Simulation summary

[DFT-HSE06] CsInZnSe₂ [Cmme]: ΔH_f = -0.75 eV/atom
[DFT-r2SCAN] Y₂PdGe [P2₁/m]: ΔH_f = -1.00 eV/atom
[WC] La₄SeS₄ [C2/m] (remark: doubtful: it includes the strain energy of another functional's geometry): ΔH_f = -2.17 eV/atom
[DFT (LDA)] Ru3Zn [Imm2]: ΔH_f = 0.08 eV/atom
[r2SCAN-L] AsIn₂AlO₆ [R3] (remark: doubtful: it includes the strain energy of another functional's geometry): ΔH_f = -1.86 eV/atom
[SCAN] CdPb2SnTe3S [Pm] (remark: doubtful: it includes the strain energy of another functional's geometry): ΔH_f = -0.36 eV/atom
[DFT-PBEsol] SnGe2SiSe8 [P-4]: ΔH_f = -0.28 eV/atom
[MACE-MPA-0 (machine-learned potential)] Ba₅Hf₄Te₁₃ [I4/mmm]: ΔH_f = -1.16 eV/atom